First-principles data

At the r2SCAN level, an O atom (bonded to 2 In and 1 Ga; 2.95 Å from the defect) at interstitial H (charge +1; as a hydroxyl; nearest metals Zn at 2.3 Å, Ga at 2.5 Å, In at 2.6 Å, Zn at 2.8 Å and In at 2.9 Å) in reduced-density amorphous InGaZnO4 (ρ = 5.53 g cm⁻³) (remark: not checked against measurements; a learned potential made the glass; without the cell's charged background, about 0.2 eV higher per unit of positive charge; with the core hole its sign may differ) shows an O 1s binding energy shift in the initial-state approximation, relative to the O mean in the pristine film of 0.44 eV and an initial-state O 1s core-level binding energy shift relative to the same atom in the defect-free structure of 0.26 eV.